Computed values

[r2SCAN+rVV10] Lu2Ni2Al (space group Immm), (011) surface, no spin: surface energy σ = 1.77 J/m²
[r2SCAN+rVV10] hexagonal BaPd₃Cu₂(112̄0) surface (space group #191): surface energy σ = 1.56 J/m²
[r2SCAN+rVV10] monoclinic Y₂GaSi(1 0 1̄) surface (space group #11): surface energy σ = 1.12 J/m²
[r2SCAN] rhombohedral Ca₃PdCu(112̄0) surface (space group #146): surface energy σ = 0.70 J/m²
[r2SCAN] orthorhombic LiNi₆Ga₆(1 0 1) surface (space group #71), spin-unpolarized: surface energy σ = 1.56 J/m²
[r2SCAN] monoclinic Ti₅TaC₃(1 3 1̄) surface (space group #12): surface energy σ = 2.10 J/m²
[r2SCAN] ZrTi2 (space group P6/mmm), (11-20) surface: surface energy σ = 1.93 J/m²
[r2SCAN] tetragonal Zr₆CN₂(2 1 0) surface (space group #136): surface energy σ = 2.07 J/m²
[r2SCAN] NaSrP (space group P-62m), (10-11) surface (remark: may be polar): surface energy σ = 0.72 J/m²
[r2SCAN] monoclinic HfZr₅N₃(0 1 0) surface (space group #12): surface energy σ = 1.84 J/m²
[r2SCAN] hexagonal Sc₂MgO(101̄2) surface (space group #194): surface energy σ = 1.11 J/m²
[r2SCAN] DyCo2Ge2 (space group I4/mmm), (116) surface: surface energy σ = 1.45 J/m²
[r2SCAN] tetragonal Ba₂₄RhSn₇O₄₀(1 1 2) surface (space group #82) (remark: may be polar): surface energy σ = 0.63 J/m²
[r2SCAN] monoclinic Ti₃O₄F(1 1 0) surface (space group #12): surface energy σ = 0.78 J/m²
[r2SCAN+rVV10] trigonal ZnHfN₂(101̄2) surface (space group #156): surface energy σ = 1.77 J/m²
[r2SCAN] monoclinic Li₂SiTe₃(0 2 1) surface (space group #9): surface energy σ = 0.29 J/m²
[r2SCAN+rVV10] monoclinic Hg₂InBi₅(2 0 1̄) surface (space group #8): surface energy σ = 0.45 J/m²
[r2SCAN+U+rVV10] Ca2TaMoO6 (space group P21/c), (010) surface: surface energy σ = 1.79 J/m²
[r2SCAN+rVV10] Al(3 1 1) surface: surface energy σ = 1.28 J/m²; vs measured: Al (Fm-3m): mean surface energy = 1.1 J/m² (300 K, approximate)
[r2SCAN] hexagonal BaGa(BO₃)F₂(101̄2) surface (space group #176): surface energy σ = 0.79 J/m²
[r2SCAN] cubic MnAl₁₂(3 2 1) surface (space group #204): surface energy σ = 1.26 J/m²
[r2SCAN] orthorhombic Y₂AuS(0 1 0) surface (space group #63): surface energy σ = 0.75 J/m²
[r2SCAN] monoclinic NdBi₂TiNbO₉(1 1 3̄) surface (space group #4): surface energy σ = 0.99 J/m²
[r2SCAN+rVV10] Y2Cu2Ag (space group P4/mbm), (221) surface: surface energy σ = 1.38 J/m²